Simulation summary

Ga<sub>4</sub>AlNSb<sub>4</sub> [R3m]
functional: HSE
volume: 26 Å³ per atom

InAl<sub>4</sub>As<sub>4</sub>Sb [Imm2]
functional: r²SCAN
bulk modulus: 68 GPa

Co2SnGe2 [P-3m1]
functional: MS-B86bl
volume: 15 Å³ per atom

Cd<sub>3</sub>Zn<sub>3</sub>Se<sub>2</sub>Te<sub>4</sub> [Cm], with the lattice vectors of Cd<sub>3</sub>Zn<sub>3</sub>S<sub>2</sub>Te<sub>4</sub>
functional: r²SCAN
mean distance to the nearest neighbour: 2.566 Å
mean distance from the Se site to its 4 nearest neighbours: 2.573 Å

Be<sub>2</sub>HgZnTe<sub>4</sub> [Pmm2]
functional: HSE
formation energy: -0.4 eV per atom

CsPH<sub>2</sub> [Imm2]
functional: r²SCAN
volume: 27 Å³ per atom

BaMg<sub>2</sub>O<sub>3</sub> [Immm], 8 GPa
functional: r2SCAN+D3(BJ)
lowest optical phonon at the zone centre (negative if imaginary): 133.7 cm⁻¹
mean electronic relative permittivity: 3.561
long-wavelength refractive index (mean over directions): 1.887

HgMg<sub>3</sub>S<sub>4</sub> [R3m]
functional: PET-MAD-S 1.6+D3(BJ) (machine-learned potential)
volume: 23 Å³ per atom

Al<sub>3</sub>GaGeAs<sub>2</sub>Se [Cm]
functional: HSE
formation energy: -0.5 eV per atom

TaNbTi [Imma], on the lattice of TaNbMn
functional: r²SCAN
remark: without LO-TO splitting
highest zone-center phonon: 411 cm⁻¹

TiSiC<sub>2</sub> [P6<sub>3</sub>mc]
functional: PET-OMAD-S (machine-learned potential)
formation energy: -0.1 eV per atom

Fr2NaTl3Cl6 [Amm2]
functional: GGA-PBEsol
electron effective mass: 0.52 electron masses

Ca<sub>6</sub>S<sub>5</sub>Se [C2/m], uniaxial strain ∥ [100]: -1%
functional: vdW-DF3-opt2
volume: 23 Å³ per atom

ScAsSe [I4/mmm]
functional: r²SCAN
elastic constant C44: 38.28 GPa
Poisson's ratio (Hill average): 0.259
longitudinal speed of sound in a polycrystal: 5.318 km/s
transverse speed of sound in a polycrystal: 3.032 km/s
elastic Debye temperature: 371.7 K

hexagonal WC [P-6m2], uniaxial strain ∥ [0001]: +0.8%
functional: r²SCAN
mean transverse strain: -0.139 %

TaIrCoAl [R3m]
functional: r²SCAN
formation energy: -0.7 eV per atom

IrRu₅CrTi [Amm2, No. 38], at a pressure of 8 GPa
functional: r²SCAN
volume: 13 Å³ per atom

Mn<sub>3</sub>Pb [Pm-3m]
functional: DFT-LDA
remark: not the ground state; doubtful: it includes the strain energy of another functional's geometry
formation energy: 0.9 eV per atom

AlInSbBi [Pmm2], -2.4% equibiaxial strain in (010)
functional: GGA-PBEsol
energy relative to the unstrained cell: 9.908 meV/atom
mean in-plane stress, positive in tension: -2.013 GPa

Au [Fm-3m], +1% uniaxial strain along [110]
functional: WC
theoretical band gap: 0.0 eV
experiment: unstrained Au (Fm-3m): band gap 0 eV (a metal, no gap)

BaInO<sub>6</sub>I [P312]
functional: HSE
volume: 16 Å³ per atom

La<sub>3</sub>C [R-3m]
functional: MACE-MPA-0 (machine-learned potential)
bulk modulus: 29 GPa

HfSn<sub>4</sub>S<sub>6</sub>Se<sub>4</sub> [P3m1], -1.5% equibiaxial strain in (0001)
functional: r2SCAN+D3(BJ)
theoretical band gap: 0.4 eV

CaMg<sub>2</sub>NP [P4/mmm]
functional: GGA-PBEsol
remark: doubtful: the gap is so narrow that the bands may be inverted
hole mass (harmonic mean over directions): 0.113 m_e